DFT results

Q: What does PBEsol on HSE06 geometries give for magnesium on the tin site in rutile O2Sn in No. 136 (charge 0, spin 1, about C2v symmetry, nucleus: Sn with 6 O at 1.99 to 2.18 Å, 2.18 Å from the atom with the most spin, mean of 2 alike) (remark: not a gapped ground state in this method; the isotropic part lacks core polarization)?
A: The isotropic ¹¹⁹Sn hyperfine coupling constant A_iso is 87.0 MHz and the anisotropic ¹¹⁹Sn hyperfine coupling constant b (A∥ = a + 2b) is 2.32 MHz.